DFT results

Q: What does r2SCAN+D3(BJ)-ATM give for Y₅SnS₄ (I4/m, No. 87)?
A: The ΔHf is -2.06 eV per atom.

Q: What does BEEF-vdW give for VRhMn₂Se₈ (P-1, No. 2) (remark: doubtful: it includes the strain energy of another functional's geometry)?
A: The ΔHf is -0.46 eV per atom.

Q: What does TPSS give for Cs₃RbOBr₂ (Immm, No. 71) (remark: doubtful: it includes the strain energy of another functional's geometry)?
A: The ΔHf is -1.51 eV per atom.

Q: What does r2SCAN give for Sc4Ir2CuAgAl8 (Cm)?
A: The ΔHf is -0.70 eV per atom.